Ba3N4U [No. 42] was studied in r²SCAN+rVV10, where its bulk modulus B0 equals 70 GPa.